Calculated properties

| compound | case | theory | remark | result |
|---|---|---|---|---|
| reaction Rh(C2H4)2(Cp)* → Rh(C2H4)(Cp)* + C2H4* on Rh(111) precovered with 1.3 (Cp) per nm² | lateral cell area: 1.57 nm² | r²SCAN+rVV10//rev-vdW-DF2 | the same calculation in rev-vdW-DF2 missed its lab check on clean surfaces' barriers; any barrier to entering the layer is left out; the slab's lower magnetic state isn't used | ETS − E(gas-phase reactant) -0.25 eV |
| reaction Mo(PhEt)2* → Mo(PhEt)* + PhEt* on Mo(110) precovered with 9.1 H per nm² | 1.75 nm² cell, PhEt: ethylbenzene | RPBE//rev-vdW-DF2 | the path may rise further; any barrier to entering the layer is left out; only an estimate, as no saddle converged | ETS − E(gas-phase reactant) 1.82 eV |
| the reaction MoCl5* → MoCl4* + Cl* on Si-terminated tetragonal MoSi2(112) precovered with 7.3 H per nm² | 1.24 nm² cell | rev-vdW-DF2 | this method missed its lab check on clean surfaces' barriers; the surface itself rearranges; the layer rearranges into a higher form than its reference, and a lower one may exist | ETS − E(gas-phase reactant) -1.92 eV |
| N2H4* → 2 NH2* on NH-precovered Ir(111) (3.9 NH/nm²) | lateral cell area: 1.03 nm² | rev-vdW-DF2 | this method missed its lab check on clean surfaces' barriers; the layer has a lower arrangement that the search missed; the search may have missed a lower arrangement of the layer; any barrier to entering the layer is left out | ETS − E(gas-phase reactant) -0.87 eV |
| Si3H8(ads) → SiH3SiHSiH3(ads) + H(ads) on Si-terminated C54-phase TiSi2(111) | - | RPBE//rev-vdW-DF2 | it probably has a faster way to split; the top lies below the separated reactants or products | ETS − E(gas-phase reactant) 0.25 eV |
| reaction Ru(CH2CHCHCH2)(PhEt)* → Ru(cyclo[C(CHCH3)CHCHCHCHCH])(CH2CHCHCH2)* + H* on Ru(0001) precovered with 3.8 NH per nm² | 1.59 nm² cell, PhEt: ethylbenzene | RPBE//rev-vdW-DF2 | - | ETS − E(gas-phase reactant) 1.25 eV; transition-state energy relative to that on the clean surface, both referenced to the gas phase 1.09 eV |
| surface step Al(Me-amd)(C2H5)2(ads) → Al(Me-amd)(C2H5)(ads) + C2H5(ads) on the Al/Co termination of CoAl(110) | Me-amd: N,N'-dimethylacetamidinate | RPBE//rev-vdW-DF2 | - | ETS − E(gas-phase reactant) 0.90 eV |
| SiCl3N(CH3)2(ads) → SiCl2N(CH3)2(ads) + Cl(ads) on Si-terminated TaSi2(10-12) | - | RPBE//rev-vdW-DF2 | - | ETS − E(gas-phase reactant) 1.35 eV |
| detachment of acac from BH2 in BH2OC(CH3)(CHC(CH3)(O))* on Ni(111), with both fragments remaining adsorbed | acac: acetylacetonate | RPBE//rev-vdW-DF2 | - | ETS − E(gas-phase reactant) 1.51 eV |
| reaction Cu(acac)2* → Cu(CH3C(O)CHC(CH2)O)(acac)* + H* on Al-terminated θ-CuAl2(001) | acac: acetylacetonate | optB88-vdW//rev-vdW-DF2 | the same calculation in rev-vdW-DF2 missed its lab check; it probably has a faster way to split | ETS − E(gas-phase reactant) -3.79 eV |
| transfer of one CH3CH(CH2)CH3 ligand from adsorbed Al(CH3CH(CH2)CH3)2(Me-amd) to the Al/Rh-terminated RhAl(110) surface to leave adsorbed Al(CH3CH(CH2)CH3)(Me-amd) | Me-amd: N,N'-dimethylacetamidinate | RPBE//rev-vdW-DF2 | - | ETS − E(gas-phase reactant) 0.98 eV |
| the reaction SiI4* → SiI3* + I* on Si-terminated IrSi(011) (axes b < a < c) | - | optB88-vdW//rev-vdW-DF2 | the same calculation in rev-vdW-DF2 missed its lab check; it probably has a faster way to split; an earlier saddle may be higher; a reactant or product has no intact minimum | ETS − E(gas-phase reactant) -1.45 eV |
| dissociation of SiH3OC(CH3)(CHC(CH3)(O))* into acac* and SiH3* on Si-terminated CoSi2(111) | acac: acetylacetonate | rev-vdW-DF2 | this method missed its lab check | ETS − E(gas-phase reactant) -0.44 eV |
| the reaction C2H2* → CHC* + H* on Al/Ni-terminated NiAl(110) precovered with 3.2 I per nm² | 0.94 nm² cell | r²SCAN+rVV10//rev-vdW-DF2 | the same calculation in rev-vdW-DF2 missed its lab check on clean surfaces' barriers; the barrier may be too high, as the path starts above the reactants' lowest state; any barrier to entering the layer is left out | ETS − E(gas-phase reactant) -0.99 eV |